{"compound": "OH-terminated amorphous SiO2 (4.1 OH nm⁻²)", "system": "gain peak (mostly the O-C stretch of CH3 bonded to O; the lower in wavenumber of 2 such) in the infrared difference spectrum (after less before, reacting groups only, field normal to the surface, 20 cm-1 line width) of the step O-H* + O-Hf(OMe)3* → (O)2Hf(OMe)2* + MeOH (earlier: Hf(OMe)4 monomer binds at O-H and loses OMe as MeOH), 1.5 nm² cell", "method": "r²SCAN+rVV10", "remark": "not checked against measurements; one small patch, and a learned potential made the glass; the product may have lower forms", "infrared intensity gained (per cell, as that of one line of the same height) [km/mol]": 160}